Simulation summary

Task: estimate the DFT-r2SCAN result for Sr3Y2Mo3O6N6 [I4132] (no spin).
Answer: calculated bandgap 2.15 eV

Q: What does DFT-r2SCAN give for Sc2Al2Si3 [R-3m, No. 166]?
A: The formation energy per atom is -0.41 eV atom⁻¹.

Q: What does the study of a defect (r²SCAN+rVV10, along one configuration coordinate) give for B_C in 4H-SiC?
A: The width of the acceptor-related luminescence band at room temperature is 0.34 eV and the Huang-Rhys factor of the defect is 2.5.

Task: estimate the DFT-r2SCAN result for CsY3Zr5N9 [P3m1, No. 156].
Answer: formation energy per atom -1.78 eV atom⁻¹

Task: estimate the DFT-r2SCAN result for Pt2Nb4N3 [P-3m1, No. 164].
Answer: density 11.76 g/cm3, signed distance to the hull of all other phases (positive above) 222 meV/atom, cohesive energy 6.63 eV atom⁻¹ and electronic DOS g(E_F) 0.66 per eV per atom

Q: What does DD-r²SCANH give for bixbyite Dy2O3 (remark: 4f levels left out)?
A: The E_g^dir − E_g (DD-r2SCANH) is 0.03 eV.

Task: estimate the r²SCAN+U result for Cs4Mo4(NSO3)(SO4)7 [P1, No. 1].
Answer: modulus of elasticity in shear 19 GPa and Young modulus 47 GPa

Q: What does band alignment in G0W0 (on r²SCAN's bands) give for the Li2HfI6(0001) surface [R-3, No. 148]?
A: The quasiparticle ionisation energy (IE) from G_0W_0 is 7.72 eV and the electron affinity from one-shot GW is 3.79 eV.

Q: What does r²SCAN+rVV10 give for NaTeOF5 [P4/n]?
A: The density is 3.80 g/cm3, the signed distance to the hull of all other phases (positive above) is 71 meV/atom and the cohesive energy is 3.53 eV atom⁻¹.

Task: estimate the a fit to the RPA's screening (on r²SCAN's bands) result for Rb2MgZn2Si2H10 [P-1].
Answer: screening wavenumber 1.11 Å⁻¹

Q: What does DFT-r2SCAN give for the (010) surface of AcNiC2 [Cc] (no spin)?
A: The work function φ is 2.49 eV.

Task: estimate the r²SCAN+U result for Mg2MnGeO6 [R3, No. 146].
Answer: atomic volume 9.7 Å3/atom

Q: What does r²SCAN+rVV10 give for TlCaF5·H2O [Cm, No. 8]?
A: The net magnetic moment μ is 0.00 μB per atom.

Task: estimate the DFT-HSE06 result for BaSnSi5N8 [Pmn2_1, No. 31].
Answer: net magnetic moment μ 0.00 μB per atom

Q: What does r²SCAN+U give for Ca2MnMoO6 [P2_1/c, No. 14]?
A: The formation energy per atom is -2.65 eV atom⁻¹.

Task: estimate the DFT-HSE06 result for InRhO3 perovskite.
Answer: calculated bandgap 2.19 eV